LaMgPH2 (P4mm, tetragonal) was studied in DFT (r2SCAN), where its mean Bader basin volume (La) equals 22.1 Å³, its mean Bader basin volume (Mg) equals 6.3 Å³, its mean Bader basin volume (P) equals 33.6 Å³ and its mean Bader basin volume (H) equals 12.4 Å³.
Within DFT (r2SCAN), Ca2Ag2Si (Immm) is found to have a mean Bader basin volume (Ca) of 15.0 Å³, a mean Bader basin volume (Ag) of 26.5 Å³ and a mean Bader basin volume (Si) of 30.2 Å³.
Within DFT (r2SCAN), BaMnCoAs2 (I-4m2, tetragonal) is found to have a mean Bader basin volume (Ba) of 26.8 Å³, a mean Bader basin volume (Mn) of 13.1 Å³, a mean Bader basin volume (Co) of 14.3 Å³ and a mean Bader basin volume (As) of 27.8 Å³.
Within DFT (r2SCAN), Ba7Sr8 (P4_2/mnm, tetragonal) is found to have a mean Bader basin volume (Ba) of 60.6 Å³ and a mean Bader basin volume (Sr) of 63.2 Å³.
GdCuAl (P-62m, hexagonal) was studied in DFT (r2SCAN), where its mean Bader basin volume (Gd) equals 18.5 Å³, its mean Bader basin volume (Cu) equals 22.3 Å³ and its mean Bader basin volume (Al) equals 17.1 Å³.
TbCoGa (Pnma) was studied in DFT (r2SCAN), where its mean Bader basin volume (Tb) equals 17.0 Å³, its mean Bader basin volume (Co) equals 17.8 Å³ and its mean Bader basin volume (Ga) equals 18.3 Å³.
CsCl-type plutonium monoarsenide was studied in DFT (r2SCAN), where its mean Bader basin volume (Pu) equals 21.1 Å³ and its mean Bader basin volume (As) equals 24.7 Å³.
Within DFT (r2SCAN), tulameenite (FePt2Cu) is found to have a mean Bader basin volume (Fe) of 9.7 Å³, a mean Bader basin volume (Pt) of 17.4 Å³ and a mean Bader basin volume (Cu) of 10.3 Å³.
Within DFT (r2SCAN), copper iron diselenide (CuFeSe2) (P-42m, tetragonal) is found to have a mean Bader basin volume (Cu) of 13.4 Å³, a mean Bader basin volume (Fe) of 12.8 Å³ and a mean Bader basin volume (Se) of 28.6 Å³.
Within DFT (r2SCAN), IrCuZn2 (Pmmn) is found to have a mean Bader basin volume (Ir) of 19.2 Å³, a mean Bader basin volume (Cu) of 11.4 Å³ and a mean Bader basin volume (Zn) of 10.9 Å³.
Within r2SCAN+rVV10, C16H12ClFO2S (P-1, triclinic) is found to have a mean Bader basin volume (C) of 10.0 Å³, a mean Bader basin volume (H) of 6.4 Å³, a mean Bader basin volume (O) of 15.8 Å³, a mean Bader basin volume (S) of 15.5 Å³, a mean Bader basin volume (Cl) of 29.5 Å³ and a mean Bader basin volume (F) of 16.7 Å³.
La2RhB10 (Pbam, orthorhombic) was studied in DFT (r2SCAN), where its mean Bader basin volume (La) equals 18.9 Å³, its mean Bader basin volume (Rh) equals 15.9 Å³ and its mean Bader basin volume (B) equals 8.7 Å³.
Within DFT (r2SCAN), LaSc5Ru4 (P4/mmm) is found to have a mean Bader basin volume (La) of 35.9 Å³, a mean Bader basin volume (Sc) of 11.5 Å³ and a mean Bader basin volume (Ru) of 24.7 Å³.
LaIr2O6 (P-31m, trigonal) was studied in DFT (r2SCAN), where its mean Bader basin volume (La) equals 19.4 Å³, its mean Bader basin volume (Ir) equals 12.0 Å³ and its mean Bader basin volume (O) equals 13.2 Å³.
Na4Pa3TaN8 (R-3m, rhombohedral) was studied in DFT (r2SCAN), where its mean Bader basin volume (Na) equals 8.9 Å³, its mean Bader basin volume (Pa) equals 16.9 Å³, its mean Bader basin volume (Ta) equals 11.0 Å³ and its mean Bader basin volume (N) equals 17.0 Å³.
C5H9N3O2 (P2_1/c, monoclinic) was studied in r2SCAN+rVV10, where its mean Bader basin volume (C) equals 7.1 Å³, its mean Bader basin volume (H) equals 6.4 Å³, its mean Bader basin volume (O) equals 18.4 Å³ and its mean Bader basin volume (N) equals 10.2 Å³.
Within DFT (r2SCAN), Ba2Cu6P5 (I4/mmm, tetragonal) is found to have a mean Bader basin volume (Ba) of 25.2 Å³, a mean Bader basin volume (Cu) of 12.6 Å³ and a mean Bader basin volume (P) of 21.6 Å³.
Sc4MgC2S (P-6m2, hexagonal) was studied in DFT (r2SCAN), where its mean Bader basin volume (Sc) equals 11.4 Å³, its mean Bader basin volume (Mg) equals 34.8 Å³, its mean Bader basin volume (C) equals 18.7 Å³ and its mean Bader basin volume (S) equals 22.9 Å³.
Within DFT (r2SCAN), ScCoRh2C (P4/mmm, tetragonal) is found to have a mean Bader basin volume (Sc) of 9.9 Å³, a mean Bader basin volume (Co) of 12.0 Å³, a mean Bader basin volume (Rh) of 16.9 Å³ and a mean Bader basin volume (C) of 7.7 Å³.
Within DFT (r2SCAN), TaMnRu2 (P4/mmm, tetragonal) is found to have a mean Bader basin volume (Ta) of 12.7 Å³, a mean Bader basin volume (Mn) of 10.9 Å³ and a mean Bader basin volume (Ru) of 17.9 Å³.
CaPd2As (Pnma) was studied in DFT (r2SCAN), where its mean Bader basin volume (Ca) equals 13.2 Å³, its mean Bader basin volume (Pd) equals 20.9 Å³ and its mean Bader basin volume (As) equals 19.1 Å³.
Within DFT (r2SCAN), SrMg22Zn6 (Fm-3m, cubic) is found to have a mean Bader basin volume (Sr) of 20.2 Å³, a mean Bader basin volume (Mg) of 14.4 Å³ and a mean Bader basin volume (Zn) of 51.3 Å³.
Within DFT (r2SCAN), Ti3VC2 (Imma, orthorhombic) is found to have a mean Bader basin volume (Ti) of 11.5 Å³, a mean Bader basin volume (V) of 12.8 Å³ and a mean Bader basin volume (C) of 14.1 Å³.
RbKIn2O2 (Cm, monoclinic) was studied in DFT (r2SCAN), where its mean Bader basin volume (Rb) equals 26.6 Å³, its mean Bader basin volume (K) equals 22.0 Å³, its mean Bader basin volume (In) equals 32.1 Å³ and its mean Bader basin volume (O) equals 15.9 Å³.